Calculated properties

The etch step *MoI2 + *I → MoI3(g) (the Mo is an adatom, and takes I from the terrace) on Mo(110) whose terrace holds 0.9 I atoms per nm² (1.12 nm^2 surface supercell) was studied in rev-vdW-DF2//r2SCAN+rVV10 (remark: not checked against measurements; the open-shell product is less sure), where its reaction energy (to the separated products) equals 7.49 eV and its desorption energy of the gaseous product equals 7.19 eV.
the reaction HCOOH* → HCO* + OH* on Ru(0001) precovered with 1.3 PhEt per nm² (1.59 nm² cell, PhEt: ethylbenzene) was studied in r2SCAN+rVV10//rev-vdW-DF2 (remark: not checked against measurements; an adsorbed state may be short-lived), where its reaction energy (each species adsorbed separately) equals -0.80 eV.